{"formula": "Ca2InCuP2", "sg": "P-6m2, no. 187", "case": "at the lattice parameters of Ca2AuCuP2", "xc": "HSE", "density of states within about 0.2 eV of the Fermi level [states/eV per atom]": 0.361}
{"formula": "Al4ZnGa", "sg": "P4/mmm, no. 123", "case": "at the lattice parameters of Mg4ZnGa", "xc": "r²SCAN", "density of states within about 0.2 eV of the Fermi level [states/eV per atom]": 0.432, "Drude plasma energy (mean over directions) [eV]": 11.05, "Drude plasma energy (in the basal plane) [eV]": 11.24, "Drude plasma energy (along c) [eV]": 10.68, "resistivity times mean free path, ρλ (mean over directions) [10⁻¹⁶ Ω m²]": 6.154, "resistivity times mean free path, ρλ (in the basal plane) [10⁻¹⁶ Ω m²]": 6.034}
{"formula": "MgYGaSn", "sg": "Pmmm, no. 47", "xc": "r2SCAN+rVV10", "density of states within about 0.2 eV of the Fermi level [states/eV per atom]": 0.385, "mean Fermi velocity [10⁵ m/s]": 7.376}
{"formula": "Ta2CN", "sg": "Cmc21, no. 36", "xc": "MS2", "density of states within about 0.2 eV of the Fermi level [states/eV per atom]": 0.504}